Within r2SCAN+rVV10, CsCeScS5 [Cmcm] is found to have an occupation n_5p per Cs atom of 6.0, an occupied Cs 5p band centre relative to the VBM of -7.82 eV, an occupation n_5d per Ce atom of 2.2, an occupation n_4f per Ce atom of 1.0, an occupied Ce 4f band centre relative to the VBM of -1.07 eV and an occupation n_3d per Sc atom of 1.6.

Within DFT (r2SCAN), orthorhombic Al₆Ir₅Mn [Cmmm] is found to have a mean Mn Bader volume of 14.5 Å³, a mean Ir Bader volume of 23.7 Å³ and a mean Al Bader volume of 4.3 Å³.

Within r2SCAN+rVV10, trigonal GaSiAsSe [P3m1] is found to have a mean Ga Bader volume of 16.0 Å³, a mean Si Bader volume of 16.9 Å³, a mean As Bader volume of 30.9 Å³ and a mean Se Bader volume of 31.3 Å³.

rhombohedral Al₂GaGe [R3m] was studied in DFT (r2SCAN), where its ρλ product along the least favorable axis equals 14.6 ×10⁻¹⁶ Ω m².

Within hybrid DFT (HSE06), trigonal AgLi₄Br₅ [P3m1] is found to have a calculated band gap of 3.46 eV.

Within r2SCAN+rVV10, orthorhombic RuBr₂Cl [Amm2] is found to have a cell volume per atom of 24.9 A^3/atom.

orthorhombic GaRhMg₃ [Cmcm] was studied in DFT (r2SCAN), where its DOS(EF) equals 0.25 per eV per atom.

Within DFT (r2SCAN), tetragonal Fe₄MnTa₅ [P4/mmm] is found to have a m(Mn) of -0.11 μ_B.

K2Sn2Se5 [C2/c] was studied in r2SCAN+rVV10, where its elastic constant C11 equals 37.3 GPa, its elastic constant C12 equals 18.1 GPa, its elastic constant C13 equals 24.5 GPa, its elastic constant C22 equals 29.8 GPa, its elastic constant C23 equals 18.0 GPa and its elastic constant C33 equals 54.3 GPa.

Within r2SCAN+rVV10, C20H24N8O6S6 [P-1] is found to have a nearest-neighbour C–S distance of 1.73 Å.

Within DFT (r2SCAN), CuAgZn2 [P4/mmm] is found to have an unscreened plasma frequency of 9.38 eV, a root mean square (RMS) electron velocity on the Fermi surface of 13.9 ×10⁵ m/s, a figure of merit ρ0λ of 7.93 ×10⁻¹⁶ Ω m², a smallest principal plasma frequency of 9.26 eV, a largest principal value of ωp of 9.44 eV and a ρλ product along the best axis of 7.73 ×10⁻¹⁶ Ω m².

Within r2SCAN+rVV10, Rb2PbS2 [P21/c] is found to have a cell volume per atom of 34.5 A^3/atom.